Simulation summary

r2SCAN+rVV10//rev-vdW-DF2 gives the dissociation of adsorbed CH3CN into adsorbed CH2CN and H on Co(0001) (remark: not checked against measurements) a reaction energy relative to isolated adsorbed species, without coadsorbate interactions of 0.44 eV.
rev-vdW-DF2 predicts that breakdown of CHC(C)C already adsorbed on ruthenium (10-15) into CHCC* and adsorbed C (remark: not checked against measurements) has a reaction energy relative to isolated adsorbed species, without coadsorbate interactions of -1.18 eV.
optB88-vdW//rev-vdW-DF2 predicts that *C2H5 → *CH3 + *CH2 on the Si-terminated (110) facet of Mo5Si3 (remark: not checked against measurements) has a reaction energy relative to isolated adsorbed species, without coadsorbate interactions of 0.03 eV.
r2SCAN+rVV10 gives the reaction O-Zr(C5H5)(NMe2)2* + H → O-Zr(C5H5)(NMe2)(NMeCH2)* + H2 (hydrogen abstraction by a radical; following O-H* + ZrCp(NMe2)3 → O-Zr(C5H5)(NMe2)2* + HNMe2; the grafted Zr is bonded to one O of the surface) on α-cristobalite SiO2(101) surface with 4.9 single silanol groups/nm² (1.63 nm² cell) (remark: not checked against measurements) a ΔE_rxn (separated reactants → separated products) of -0.74 eV, a reaction energy ΔE from non-interacting reactants to adsorbed products, desorption not included of -0.78 eV and a desorption energy of the gas-phase product of 0.05 eV.
optB88-vdW//rev-vdW-DF2 predicts that the reaction Rh(Me-amd)(CO)* → Rh(Me-amd)* + CO* on Rh(111) (Me-amd: N,N'-dimethylacetamidinate) (remark: this method puts whole depositions too far uphill) has a reaction energy relative to isolated adsorbed species, without coadsorbate interactions of 0.65 eV.
rev-vdW-DF2//r2SCAN+rVV10 gives the etch step (*Si)2SiF2 + F(g) → (*Si)SiF3 + *Si• (F• breaking the Si-Si back bond; once the site has reacted with 1 HF) on dimer-reconstructed Si(100)-(2×1) surface with each dimer atom capped by one H (1.18 nm² cell) (remark: not checked against measurements; the path was followed in a higher electronic state) a product energy with respect to the separated reactants of -4.10 eV.
optB88-vdW//rev-vdW-DF2 gives the Mo(111) surface reaction step Al(CH3)3Br(s) + MoO2Br(s) → Al(CH3)2Br(s) + MoO2(CH3)Br(s), with (s) denoting an adsorbed surface species (remark: this method puts whole depositions too far uphill) a reaction energy relative to isolated adsorbed species, without coadsorbate interactions of -1.18 eV.
r2SCAN+rVV10//rev-vdW-DF2 gives CH2NH(ads) → CH2N(ads) + H(ads) on Al3Sc(111) with mixed Al/Sc termination (remark: not checked against measurements) a reaction energy relative to isolated adsorbed species, without coadsorbate interactions of 0.15 eV.
rev-vdW-DF2//r2SCAN+rVV10 gives the etch step *WBr + *Br → WBr2(g) (the W is an adatom, and takes Br from the terrace) on Br-covered W(110) (0.9 Br atoms per nm² on the terrace) (1.13 nm² cell) (remark: not checked against measurements; the initial surface has a lower form; the open-shell product is less sure) a reaction energy including product desorption of 7.03 eV.
RPBE//rev-vdW-DF2 predicts that the reaction Ru(Cp)* → Ru* + (Cp)* on Ru/Si-terminated CsCl-type RuSi(110) (remark: this method puts whole depositions too far uphill) has a reaction energy relative to isolated adsorbed species, without coadsorbate interactions of 2.01 eV.
PBE0-D3(BJ) on r2SCAN+rVV10 geometries predicts that the reaction Si-CH3 + HCl → Si-Cl + CH4 of one molecule with one Si-CH3 bond in organosilicate glass (SiCOH) with one methyl group to each Si (modelled as Si22C22O33H66) (at one 1.85 Å bond picked for a low transition state, with the attacked Si bonded to 2 O and 2 C, and the leaving C to 3 H and 1 Si at angles of 111°, 111° and 113° to the bond) (remark: the same calculation in r2SCAN+rVV10 missed its lab check on reaction energies; the glass is a bond-switching model) has an overall reaction energy from the separated molecule and glass to the reacted glass and gaseous by-product (negative if exothermic) of -1.11 eV.
r2SCAN+rVV10 gives the reaction AsH3(g) → AsH2* + H* (dissociative adsorption; AsH2 goes to the Si atom and H to the Ge atom) at neighbouring atoms of two dimers in one row (bare Si and bare Ge) on clean Si(001)-2×1 (2.36 nm² cell) (remark: not checked against measurements; a state with two lone dangling bonds may have a lower, spin-polarized form) an E_rxn (product vs. separated reactants) of -1.95 eV.
rev-vdW-DF2 predicts that the reaction CH2* + O* → CH* + OH* on Ni(111) (remark: not checked against measurements) has a reaction energy relative to isolated adsorbed species, without coadsorbate interactions of -0.16 eV.
RPBE//rev-vdW-DF2 gives *AlH(CH3) → *AlH + *CH3 on the Al-terminated (100) facet of RuAl (remark: this method puts whole depositions too far uphill) a reaction energy relative to isolated adsorbed species, without coadsorbate interactions of 0.11 eV.
rev-vdW-DF2 on r2SCAN+rVV10 geometries gives the reaction Si-F + H2 → Si-H + HF of one molecule with one Si-F bond in fluorosilicate glass (SiOF) with 7% F (modelled as Si36F8O68) (at one 1.59 Å bond picked for a low transition state, with the attacked Si bonded to F at 1.59, O at 1.61, O at 1.61 and O at 1.61 Å, and the leaving F to 1 Si) (remark: the same calculation in r2SCAN+rVV10 missed its lab check on reaction energies; the glass is a bond-switching model) an overall reaction energy from the separated molecule and glass to the reacted glass and gaseous by-product (negative if exothermic) of 1.35 eV.
PBE0-D3(BJ) on r2SCAN+rVV10 geometries predicts that the reaction Si-CH3 + HCl → Si-Cl + CH4 of one molecule with one Si-CH3 bond in hydrogenated amorphous silicon-carbon alloy (a-SiC:H) with 42 at.% H (model composition Si40C44H60) (at one 1.89 Å bond picked for a low product, with the attacked Si bonded to 4 C, and the leaving C to 3 H and 1 Si at angles of 104°, 109° and 122° to the bond) (remark: the same calculation in r2SCAN+rVV10 missed its lab check on reaction energies; the glass is a bond-switching model) has an overall reaction energy from the separated molecule and glass to the reacted glass and gaseous by-product (negative if exothermic) of -1.32 eV.
RPBE//rev-vdW-DF2 predicts that the reaction Ti(N(CH3)2)2Cl2* + Al(CH3)3* → Ti(N(CH3)2)2Cl* + Al(CH3)3Cl* on Al-terminated γ-TiAl(110) (remark: this method puts whole depositions too far uphill) has a reaction energy relative to isolated adsorbed species, without coadsorbate interactions of -0.06 eV.
rev-vdW-DF2 predicts that the reaction Ti(CH3)2* → Ti(CH2)(CH3)* + H* on Si-terminated C54-TiSi2(111) (remark: this method puts whole depositions too far uphill) has a reaction energy relative to isolated adsorbed species, without coadsorbate interactions of -0.06 eV.
rev-vdW-DF2 gives Ti(NH)I4* → TiI4* + NH* on N/Ti-terminated TiN(100) (remark: this method puts whole depositions too far uphill; an adsorbed state has a lower form, perhaps behind a barrier) a reaction energy relative to isolated adsorbed species, without coadsorbate interactions of 2.30 eV.
optB88-vdW//rev-vdW-DF2 predicts that decomposition of surface-bound SiH to H* and Si* on Si-terminated CoSi2 (111) (remark: not checked against measurements) has a reaction energy relative to isolated adsorbed species, without coadsorbate interactions of 0.07 eV.
RPBE//rev-vdW-DF2 predicts that the TaN(10-11) surface reaction CH2CCH* → CH2CC* + H* (ε phase, N-terminated slab) (remark: not checked against measurements) has a reaction energy relative to isolated adsorbed species, without coadsorbate interactions of 0.00 eV.
rev-vdW-DF2//r2SCAN+rVV10 gives the etch step *Al + *NH2 + HF(g) → *Al-F + NH3(g) (HF turning NH2 into NH3) on AlN(0001) with a mixed 3:1 NH2:NH3 termination covering all outermost Al atoms (1.00 nm² cell) (remark: not checked against measurements; the polar slab has an unscreened field) a ΔE (separated reactants → separated products) of -1.60 eV, a rxn energy (sep. reactants → sep. products, best site found) of -1.66 eV and an adsorbed product complex energy with respect to the isolated reactants of -0.32 eV.
optB88-vdW//rev-vdW-DF2 gives the reaction Ni(dmap)2* + H* → Ni(dmap)* + Hdmap* on Ni/Si-terminated NiSi(111) (Hdmap: 1-dimethylamino-2-propanol, dmap: 1-dimethylamino-2-propoxide) (remark: this method puts whole depositions too far uphill) a reaction energy relative to isolated adsorbed species, without coadsorbate interactions of -1.67 eV.
ωB97M-V//r2SCAN+rVV10 predicts that the reaction benzotriazole → C6H4N3* + H* (by N-H scission) on amorphous Al2O3 with 7.2×10¹⁴ OH/cm² (1.11 nm² cell) (remark: not checked against measurements; one patch of a glass that a learned potential made; other bonds change too; the slab has a lower form) has a reaction energy with the products still adsorbed, referenced to the separated reactants of -1.11 eV.